Calculated properties

PBEsol on HSE06 geometries gives the complex formed by substitutional Be on the Si site and substitutional Be on the Si site in 4H-SiC (P6₃mc) (4H polytype, charge -1, spin 1/2, on the hexagonal site of Si and the hexagonal site of Si, about C1 symmetry, nucleus: C with 4 Si at 1.88 to 1.93 Å, 2.96 Å from the atom with the most spin) an isotropic ¹³C hyperfine coupling constant of 7.95 MHz, a ¹³C anisotropic hyperfine parameter b (A∥ = a + 2b) of 6.18 MHz and a spin-up minus spin-down electron count in the atom's Voronoi cell of 0.058 electrons.

DD-PBE0 on HSE06 geometries predicts that the complex formed by a substitutional Be atom and a substitutional Ge atom in cubic diamond (C) (charge -1, spin 1/2, about C3v symmetry, nucleus: C with 4 C at 1.53 to 1.55 Å, 4.95 Å from the atom with the most spin, mean of 3 alike) has an isotropic ¹³C hyperfine coupling constant of 18.0 MHz, a ¹³C anisotropic hyperfine parameter b (A∥ = a + 2b) of 1.95 MHz and a spin-up minus spin-down electron count in the atom's Voronoi cell of 0.016 electrons.